DFT results

crystal; symmetry; case; theory; remark; result
MgZn3Se4; P-43m; P on Se's site, an ordered alloy, in the growth that favours it most, with chemical potentials relative to the elements of -0.4 eV for P and -1.5 eV for Se; r²SCAN with HSE06 band edges + a polaron self-interaction correction; not checked against measurements; formation energy (charge 0, Fermi level at VBM) 1.18 eV
bare germanium (001) wafer surface, 2×1 reconstructed; -; reaction Si3H8(g) → Si3H7* + H* (dissociative adsorption) at neighbouring atoms of two dimers in one row (bare Ge and bare Ge), 2.56 nm² simulation cell; rev-vdW-DF2//r²SCAN+rVV10; not checked against measurements; "precursor-state adsorption energy before reaction (negative = bound) -0.60 eV; reaction energy from separated reactants to product -1.38 eV"
the gas-phase ion-pair formation e⁻ + Zr(OMe)4(NHMe2) → Zr(OMe)3(NHMe2)⁺ + OCH3⁻ + e⁻; -; -; PBE0-D3(BJ)//ωB97X-D3(BJ); not checked against measurements; thermodynamic threshold energy at 0 K 7.38 eV
α-cristobalite SiO2(101) with 4.9 single silanols per nm²; -; "reaction O-GeH3* + O3 → O-GeH2(OOOH)* (oxidant's insertion; following O-H* + Ge2H6 → O-GeH3* + GeH4; the grafted Ge is bonded to one O of the surface; GeH3 = germyl), 1.63 nm² cell"; transition-state theory on rev-vdW-DF2//r²SCAN+rVV10; "not checked against measurements; one determinant describes ozone poorly"; "log10 of the reaction rate per free site in s⁻¹ from the gas at 1 Torr and 100 °C 3.5; log10 of the reaction rate per free site in s⁻¹ from the gas at 1 Torr and 200 °C 3.1; log10 of the reaction rate per free site in s⁻¹ from the gas at 1 Torr and 300 °C 2.9; log10 of the reaction rate per free site in s⁻¹ from the gas at 1 Torr and 400 °C 2.7; lg(k/s⁻¹), adsorbed state → TS, at 100 °C 10.4; lg(k/s⁻¹), adsorbed state → TS, at 200 °C 10.6"
single Ga adatom on uncoated MgO(100); -; -; transition-state theory on HSE06//r²SCAN+rVV10 with r²SCAN+rVV10's prefactor; the same calculation in r2SCAN+rVV10 missed its lab check on barriers; "site-to-site jump frequency per path along the easiest direction at 25 °C 1.9e+10 s⁻¹; site-to-site jump frequency per path along the easiest direction at 100 °C 4.5e+10 s⁻¹"
rhombohedral LaAlO3; -; N–vacancy defect pair (NO–VO), charge-state-specific ground-state geometry; DD-r²SCAN; "rough, as the host's stress is far from linear; the supercell may bias an open shell's anisotropy; not checked against measurements"; "P_min (q = 0), lowest principal value of the elastic dipole tensor P_ij (P > 0 for expansion) -2.4 eV; second-largest principal component of the elastic dipole tensor for charge state 0 (positive if the defect expands the lattice) 2.9 eV; largest eigenvalue of the defect force-dipole tensor at charge 0 (positive when the defect expands the lattice) 5.1 eV"
unsupported 6-cation-layer Hf0.5Zr0.5O2 (001) slab cleaved from the monoclinic P21/c phase; -; Hf and Zr planes in alternation, 2×1 cell, bare slab, 2 Gd substituted for Hf and 1 O vacancy per 53 Å² cell, dopants in the surface cation layer of the pre-doping lower-vacuum-level face; r²SCAN+rVV10; "not checked against measurements; the k-mesh can miss a band edge; 4f levels left out"; "ionization energy of the face with the higher pre-doping vacuum level 7.85 eV; ionisation energy at the face with the lower vacuum level before doping 6.62 eV; electron affinity on the side that had the higher vacuum level in the undoped film 3.88 eV; χ, face with the lower vacuum level pre-doping 2.65 eV; theoretical bandgap energy (counting any surface states) 4.0 eV"
amorphous In-Ga-Zn oxide (In:Ga:Zn = 3:2:1); -; "O atom (neighbours Ga at 1.86 Å (which has 4 O), Zn at 1.92 Å (4 O), In at 2.15 Å (5 O); 2.91 Å from the defect) at an O vacancy (charge 0; the missing O was bonded to 3 In; nearest metals In at 1.7 Å, In at 2.0 Å, In at 2.3 Å, Ga at 3.0 Å and Ga at 3.5 Å), 1 eV broadening, energy scale calibrated to ZnO's measured peak"; r²SCAN with a full core hole; "such values missed their lab check; a learned potential made the glass"; "O K-edge XANES onset energy at σ = 0.25 Mb 531.56 eV; O K-edge XAS intensity-weighted average energy (IWAE, 528–548 eV) 538.66 eV; location of the 1st of 2 maxima in the O K-edge absorption cross-section 535.7 eV; energy of the 2nd of 2 maxima in the oxygen K-edge X-ray absorption spectrum 544.5 eV"
hydrogen-terminated Si(001)-2×1 surface with an in-plane strain of −3.0%; -; neutral Al atom on Si's site, computational cell spanning 2.22 nm^2; rev-vdW-DF2//r²SCAN+rVV10; r2SCAN+rVV10 missed its lab check; "layer-9-to-layer-6 segregation energy, negative for favourable segregation 0 eV; segregation energy from the ninth atomic layer to the top atomic layer, with that site's H gone to the gas as ½ H2 (negative if favourable) -0.07 eV"
pristine AlN (10-10) facet; -; Cl atom (bonded to 2 Al of the surface) of the adsorbed product of the step TiCl4 → TiCl3* + Cl*, adsorbed at an areal density of 1.08/nm²; r²SCAN ΔSCF on r²SCAN+rVV10 geometries; "not checked against measurements; the product may have lower forms"; "chemical shift ΔE_b of the chlorine 2p3/2 binding energy relative to chlorine bonded to titanium in TiCl4 vapour -2.44 eV; initial-state component of the Cl 2p3/2 binding energy shift with respect to Cl bound to Ti in gaseous TiCl4 -1.41 eV; final-state term of ΔBE(Cl 2p3/2) vs. gas-phase TiCl4 (reference Cl bonded to Ti) -1.03 eV"
amorphous oxide of In and Zn in the atomic ratio 5:1; -; random O atom, non-defective; r²SCAN with half a core hole; "such values missed their lab check; a learned potential made the glass"; "mean O K-edge absorption threshold energy over the 16 sites coordinated to 3 In and 1 Zn (defined at 0.25 Mb, 1 eV broadening, energy axis calibrated on the measured ZnO peak) 531.49 eV; photon energy at which the O K-edge absorption cross-section rises to 0.25 Mb (mean of the 18 sites where the absorber is bonded to 4 In, 1 eV broadening, calibrated on the experimental ZnO peak) 531.42 eV; centroid of the O K-edge X-ray absorption spectrum between 528 and 548 eV, broadened by 1 eV, aligned to the experimental peak of ZnO and averaged over 56 sites 538.38 eV; centroid energy E_c of the O K-edge X-ray absorption spectrum (integration window 528–548 eV, 1 eV broadening, measured ZnO peak as energy calibrant, smallest value for 56 sites) 537.79 eV; spectral centre of mass of the O K-edge absorption (528 to 548 eV, 1 eV smearing, calibrated using the measured peak of ZnO, maximum among 56 sites) 538.91 eV; 1σ width of the distribution of O K-edge spectral centroids over 56 absorbing sites 0.26 eV"
amorphous In-Ga-Zn oxide (In:Ga:Zn = 2:3:1); -; "Ga atom (neighbours O at 1.81, 1.85 and 1.85 Å; nearest metal In at 2.97 Å; 1.63 Å from the defect) at an O vacancy with one H 2.3 Å away (charge 0; as H on metal; the missing O was bonded to 2 In and 1 Ga; the metals nearest to the vacant site are Ga at 1.6 Å, In at 1.9 Å, In at 3.3 Å, In at 3.4 Å and Ga at 3.6 Å)"; HSE06 on r²SCAN geometries; "a learned potential made the glass; this form is never the stable one in HSE06"; "spin-up minus spin-down s-electron count in the atomic PAW sphere 0.051 electrons; l = 1 projected spin population in the atom's PAW augmentation sphere 0.080 electrons; d contribution to the atomic spin moment inside the PAW sphere 0.018 electrons"
BN; F-43m; interstitial N, net spin 2 μB at charge +1 and 1 μB at charge 0; HISS; such values missed their lab check; "emission linewidth at 0 K for electron capture by the +1 charge state 0.57 eV; PL FWHM (0 K, hole capture, initial charge 0) 0.66 eV"
amorphous oxide of Ga and Zn in the atomic ratio 5:1; -; "O atom (bonded to 3 Ga; 3.57 Å from the defect) at interstitial H (charge +1; as a hydroxyl; nearest metals Ga at 2.3 Å, Zn at 2.3 Å, Ga at 2.7 Å, Ga at 3.0 Å and Ga at 3.6 Å)"; DFT-r2SCAN; "such values missed their lab check; a learned potential made the glass"; "¹⁷O quadrupole coupling constant (C_Q) 5.65 MHz; quadrupolar asymmetry 0.21"
ZnSe (F-43m) with In on 1.56% of the Zn sites (3.4×10²⁰ cm⁻³); -; periodic array of neutral dopants, at the undoped r2SCAN lattice, no spin-orbit coupling; DFT-r2SCAN; not checked against measurements; Fermi level relative to the conduction band minimum of the undoped host at the same electron concentration with a jellium background 0.878 eV
RhSi; Pnma, No. 62; vacancy-mediated Ag diffusion, replacing silicon, paired with a silicon vacancy, b the shortest and c the longest axis; optB86b-vdW on r²SCAN geometries; not checked against measurements; binding energy of the solute–vacancy pair (positive values mean binding) 0.44 eV
Nb; Im-3m, No. 229; Ir_Nb at the 1/2⟨111⟩ screw dislocation, b = 1/2⟨111⟩, line direction ⟨111⟩, defect spacing of 8.5 Å along the line; r²SCAN on PBEsol geometries; "this method missed its lab check in other metals; only the best place tried, as it's hardly bound or is repelled"; segregation energy to the dislocation, sign chosen so that positive means attraction -0.07 eV
VC; Fm-3m, No. 225; one O atom captured by the V monovacancy, O with 5 V in its coordination shell, host C pushed out of the lattice sites, energy to create the vacancy included, O supplied by O2 gas, V removed to a pure V reservoir; PBEsol on rescaled r²SCAN geometries; "not checked against measurements; run without spin, though r2SCAN would give the crystal moments"; "heat of solution without zero-point correction 0.87 eV; ΔE_sol (with r2SCAN ZPE correction) 0.89 eV"
alpha-Al2O3; R-3c, No. 167; Li dopant on an Al site (LiAl), charge state -2, C3 symmetry; RPBE at r²SCAN's lattice; -; mean Li–O distance (defect Li to 3 O neighbours) 1.900 Å
orthorhombic (Pca2_1) ZrO2(001) ferroelectric capacitor with Mo(110) electrodes at zero bias; -; monodomain film of 10 cation layers, body-centered cubic molybdenum strained to match it, abrupt interfaces, cubic fluorite as the nonpolar reference; HSE06 band edges on the r²SCAN+rVV10 line-up; this method missed its lab check; "electron barrier height for polarization directed away from the interface 1.84 eV; electron barrier height for polarization directed toward the interface 1.81 eV; depth of the valence-band maximum below the electrode Fermi level (P away from the interface) 3.70 eV; hole barrier height for polarization directed toward the interface 3.73 eV"
La/P-codoped HfO2 in the antipolar Pbca phase, 6.25 cation% La and 6.25 cation% P; -; stress-free, Hf28La2P2O64 SQS supercell, one configuration; r²SCAN+rVV10; not checked against measurements; "pseudocubic short-axis length 5.090 Å; second-longest pseudocubic lattice parameter 5.105 Å; long-axis lattice parameter of the pseudocubic cell 5.243 Å"
adsorbate-free RuO2(110); -; ordered monolayer of the carboxylic acid C9H18O2 (R-COOH → RCOO* + H*, R = octyl, H* on a surface anion), 1-molecule cell, 2.55 molecules/nm²; rev-vdW-DF2; "this kind of calculation missed its lab check; r2SCAN+rVV10's magnetism here may be an artefact; such changes were mostly too negative; without spin, though the layer may be magnetic"; work function shift relative to the uncoated surface -1.09 eV
A-type La2O3; -; Ge–Si defect pair (GeLa–SiLa), charge -1, spin 1/2, about C1 symmetry, nucleus: La with 7 O at 2.39 to 2.88 Å, 3.48 Å from the atom with the most spin; PBEsol on HSE06 geometries; this charge is never the stable one; spin density integrated over the atom's Voronoi cell 0.085 electrons
the gas-phase dissociative ionization e⁻ + Zr(NHtBu)(OMe)3 → Zr(NHtBu)(OMe)2⁺ (rearranged) + OCH3 + 2 e⁻; -; -; r²SCAN-D4//ωB97X-D3(BJ); not checked against measurements; thermodynamic threshold energy at 0 K 10.15 eV